First-principles data

When orthorhombic Ag2GaPd3 (space group #65) is calculated with DFT-r2SCAN, the 4d orbital population per Pd atom (occupied states) is 9.4, the mean energy of the filled palladium 4d states measured from the Fermi level is -2.79 eV, the 4d orbital population per Ag atom (occupied states) is 9.8, the mean energy of the filled silver 4d states measured from the Fermi level is -4.48 eV, the 4s orbital population per Ga atom (occupied states) is 1.2 and the mean energy of the filled gallium 4s states measured from the Fermi level is -7.13 eV. When RbNa2Cu3As2 (space group R-3m) is calculated with DFT-r2SCAN, the 4p orbital population per As atom (occupied states) is 4.5 and the As 4p-band center vs. VBM (occupied states) is -2.41 eV. We ran DFT-r2SCAN on tetragonal IrMgPtTi (space group #119) and found that its 3d orbital population per Ti atom (occupied states) is 2.9, its mean energy of the filled titanium 3d states measured from the Fermi level is -2.90 eV, its 5d orbital population per Ir atom (occupied states) is 8.2, its mean energy of the filled iridium 5d states measured from the Fermi level is -3.13 eV, its 5d orbital population per Pt atom (occupied states) is 9.0 and its mean energy of the filled platinum 5d states measured from the Fermi level is -4.24 eV. When La2ScPd4Si3 (space group P-4m2) is calculated with DFT-r2SCAN, the 4d orbital population per Pd atom (occupied states) is 9.2, the mean energy of the filled palladium 4d states measured from the Fermi level is -3.86 eV, the 3p orbital population per Si atom (occupied states) is 3.0 and the mean energy of the filled silicon 3p states measured from the Fermi level is -2.98 eV. When monoclinic Cr2RhRu (space group #8) is calculated with DFT-r2SCAN, the 3d orbital population per Cr atom (occupied states) is 4.9, the mean energy of the filled chromium 3d states measured from the Fermi level is -2.25 eV, the 4d orbital population per Ru atom (occupied states) is 7.3, the mean energy of the filled ruthenium 4d states measured from the Fermi level is -2.76 eV, the 4d orbital population per Rh atom (occupied states) is 8.2 and the mean energy of the filled rhodium 4d states measured from the Fermi level is -3.26 eV. When triclinic C30H22Cl4CuN8O4 (space group #2) is calculated with r2SCAN+rVV10, the 3d orbital population per Cu atom (occupied states) is 9.3, the Cu 3d-band center vs. VBM (occupied states) is -2.26 eV, the 2p orbital population per C atom (occupied states) is 2.6, the C 2p-band center vs. VBM (occupied states) is -5.54 eV, the 2p orbital population per O atom (occupied states) is 4.6 and the O 2p-band center vs. VBM (occupied states) is -4.16 eV. We ran DFT-r2SCAN on orthorhombic LaRh5Sn2 (space group #71) and found that its 5s orbital population per Sn atom (occupied states) is 1.3, its mean energy of the filled tin 5s states measured from the Fermi level is -8.13 eV, its 5p orbital population per Sn atom (occupied states) is 2.5 and its mean energy of the filled tin 5p states measured from the Fermi level is -3.57 eV. We ran r2SCAN+U on tetragonal BiCrIrO6 (space group #102) and found that its 6s orbital population per Bi atom (occupied states) is 1.2, its mean energy of the filled bismuth 6s states measured from the Fermi level is -9.79 eV, its 6p orbital population per Bi atom (occupied states) is 1.1, its mean energy of the filled bismuth 6p states measured from the Fermi level is -5.92 eV, its 3d orbital population per Cr atom (occupied states) is 4.0 and its mean energy of the filled chromium 3d states measured from the Fermi level is -3.24 eV. When tetragonal Pt6ScTi (space group #123) is calculated with DFT-r2SCAN, the 3d orbital population per Sc atom (occupied states) is 1.8, the mean energy of the filled scandium 3d states measured from the Fermi level is -3.27 eV, the 3d orbital population per Ti atom (occupied states) is 2.7, the mean energy of the filled titanium 3d states measured from the Fermi level is -3.11 eV, the 5d orbital population per Pt atom (occupied states) is 8.9 and the mean energy of the filled platinum 5d states measured from the Fermi level is -3.66 eV. When monoclinic Ac3O10Ru2 (space group #12) is calculated with DFT-r2SCAN, the 2p orbital population per O atom (occupied states) is 4.7 and the mean energy of the filled oxygen 2p states measured from the Fermi level is -2.72 eV. When RbLuPo2 (space group R-3m) is calculated with r2SCAN+rVV10, the 4p orbital population per Rb atom (occupied states) is 6.0, the Rb 4p-band center vs. VBM (occupied states) is -11.65 eV, the 5d orbital population per Lu atom (occupied states) is 1.8, the Lu 5d-band center vs. VBM (occupied states) is -2.68 eV, the 4f orbital population per Lu atom (occupied states) is 14 and the Lu 4f-band center vs. VBM (occupied states) is -5.39 eV. When Sr2Au4Zn3Al (space group P-4m2) is calculated with DFT-r2SCAN, the 5d orbital population per Au atom (occupied states) is 9.8, the mean energy of the filled gold 5d states measured from the Fermi level is -4.94 eV, the 3d orbital population per Zn atom (occupied states) is 10, the mean energy of the filled zinc 3d states measured from the Fermi level is -7.54 eV, the 3p orbital population per Al atom (occupied states) is 2.9 and the mean energy of the filled aluminum 3p states measured from the Fermi level is -2.80 eV.